1. amorphous As2Se3, reaction Se-Se + HF → Se-F + H-Se of one molecule with one Se-Se bond, at one 2.35 Å bond picked for a low transition state, for a low product and as typical, with the attacked Se bonded to 1 Se and 1 As, and the leaving Se to 1 Se and 1 As at an angle of 101° to the bond: rev-vdW-DF2 on r²SCAN+rVV10 geometries (remark: barely checked against measurements; a learned potential made the glass; other bonds change too; probably about 0.2 eV too low, to judge by coupled cluster on molecules; the highest of 2 saddles; the attacked bond doesn't fully break) reaction barrier measured from the free molecule and the empty glass 1.34 eV, barrier height from the molecule's lowest-energy configuration adjacent to the bond 1.58 eV